When La6MgNi2 [Immm] is calculated with r2SCAN, the mean Bader basin volume (La) is 31.6 Å³, the mean Bader basin volume (Mg) is 29.6 Å³ and the mean Bader basin volume (Ni) is 25.6 Å³.
We ran r2SCAN on Y3Au [Pnma] and found that its mean Bader basin volume (Y) is 24.6 Å³ and its mean Bader basin volume (Au) is 42.5 Å³.
When GaTeSe2 [Pm] is calculated with r²SCAN+rVV10, the mean Bader basin volume (Ga) is 15.7 Å³, the mean Bader basin volume (Te) is 31.8 Å³ and the mean Bader basin volume (Se) is 34.1 Å³.
When BaAs2S4 [Cc] is calculated with r²SCAN+rVV10, the mean Bader basin volume (Ba) is 27.8 Å³, the mean Bader basin volume (As) is 20.7 Å³ and the mean Bader basin volume (S) is 29.5 Å³.
We ran r2SCAN on LiBaPuS3 [Cmcm] and found that its mean Bader basin volume (Li) is 3.4 Å³, its mean Bader basin volume (Ba) is 27.2 Å³, its mean Bader basin volume (Pu) is 20.5 Å³ and its mean Bader basin volume (S) is 32.4 Å³.
When Y2Sc3Ni2 [C2/m] is calculated with r2SCAN, the mean Bader basin volume (Y) is 21.9 Å³, the mean Bader basin volume (Sc) is 17.1 Å³ and the mean Bader basin volume (Ni) is 30.1 Å³.
When CuNiF4 [Pc] is calculated with r²SCAN+U, the mean Bader basin volume (Cu) is 8.8 Å³, the mean Bader basin volume (Ni) is 8.8 Å³ and the mean Bader basin volume (F) is 12.2 Å³.
We ran r2SCAN on CaUMo4O16 [P2/c] and found that its mean Bader basin volume (Ca) is 11.6 Å³, its mean Bader basin volume (U) is 14.2 Å³, its mean Bader basin volume (Mo) is 9.3 Å³ and its mean Bader basin volume (O) is 15.3 Å³.
We ran r2SCAN on YPd7Si2 [I4/mmm] and found that its mean Bader basin volume (Y) is 13.2 Å³, its mean Bader basin volume (Pd) is 18.1 Å³ and its mean Bader basin volume (Si) is 10.4 Å³.
We ran r2SCAN on La2MgAlO6 [R-3] and found that its mean Bader basin volume (La) is 17.2 Å³, its mean Bader basin volume (Mg) is 4.2 Å³, its mean Bader basin volume (Al) is 3.1 Å³ and its mean Bader basin volume (O) is 12.4 Å³.
When La6GeAs2Te3 [C2/m] is calculated with r²SCAN+rVV10, the mean Bader basin volume (La) is 24.0 Å³, the mean Bader basin volume (Ge) is 37.1 Å³, the mean Bader basin volume (As) is 36.2 Å³ and the mean Bader basin volume (Te) is 42.8 Å³.
When ZnGa2Al4 [R-3m] is calculated with r2SCAN, the mean Bader basin volume (Zn) is 16.9 Å³, the mean Bader basin volume (Ga) is 18.4 Å³ and the mean Bader basin volume (Al) is 14.6 Å³.
We ran r²SCAN+rVV10 on C4N2S2BrCl [Pnma] and found that its mean Bader basin volume (C) is 9.1 Å³, its mean Bader basin volume (N) is 18.2 Å³, its mean Bader basin volume (S) is 21.5 Å³, its mean Bader basin volume (Br) is 35.4 Å³ and its mean Bader basin volume (Cl) is 29.1 Å³.
When Mn3Ru [Cmcm] is calculated with r2SCAN, the mean Bader basin volume (Mn) is 12.3 Å³ and the mean Bader basin volume (Ru) is 18.7 Å³.
When Sr2MnPdO6 [R-3m] is calculated with r²SCAN+U, the mean Bader basin volume (Sr) is 16.4 Å³, the mean Bader basin volume (Mn) is 6.5 Å³, the mean Bader basin volume (Pd) is 10.3 Å³ and the mean Bader basin volume (O) is 12.4 Å³.
When Sr2Pd2Sb3 [Cmcm] is calculated with r²SCAN+rVV10, the mean Bader basin volume (Sr) is 19.2 Å³, the mean Bader basin volume (Pd) is 21.1 Å³ and the mean Bader basin volume (Sb) is 32.7 Å³.
We ran r2SCAN on V2Fe3Co4 [C2/m] and found that its mean Bader basin volume (V) is 10.1 Å³, its mean Bader basin volume (Fe) is 12.0 Å³ and its mean Bader basin volume (Co) is 12.4 Å³.
When monoclinic diterbium trioxide is calculated with r2SCAN, the mean Bader basin volume (Tb) is 13.9 Å³ and the mean Bader basin volume (O) is 14.0 Å³.
When Y3Co4Al12 [P63/mmc] is calculated with r2SCAN, the mean Bader basin volume (Y) is 15.3 Å³, the mean Bader basin volume (Co) is 26.9 Å³ and the mean Bader basin volume (Al) is 11.9 Å³.
When Li2CaSn [Fm-3m] is calculated with r2SCAN, the mean Bader basin volume (Li) is 4.0 Å³, the mean Bader basin volume (Ca) is 16.1 Å³ and the mean Bader basin volume (Sn) is 58.8 Å³.
We ran r2SCAN on WMoNiRu [Pmmm] and found that its mean Bader basin volume (W) is 14.4 Å³, its mean Bader basin volume (Mo) is 13.4 Å³, its mean Bader basin volume (Ni) is 11.8 Å³ and its mean Bader basin volume (Ru) is 15.6 Å³.
When BaV2SiO8 [P-3] is calculated with r2SCAN, the mean Bader basin volume (Ba) is 23.9 Å³, the mean Bader basin volume (V) is 7.6 Å³, the mean Bader basin volume (Si) is 2.5 Å³ and the mean Bader basin volume (O) is 15.4 Å³.
We ran r2SCAN on K3H5P4O14 [C2/c] and found that its mean Bader basin volume (K) is 20.3 Å³, its mean Bader basin volume (H) is 1.3 Å³, its mean Bader basin volume (P) is 2.9 Å³ and its mean Bader basin volume (O) is 17.6 Å³.
When C10H14N8NiO2 [C2/m] is calculated with r²SCAN+rVV10, the mean Bader basin volume (Ni) is 8.6 Å³, the mean Bader basin volume (C) is 8.1 Å³, the mean Bader basin volume (O) is 15.8 Å³, the mean Bader basin volume (N) is 16.1 Å³ and the mean Bader basin volume (H) is 6.3 Å³.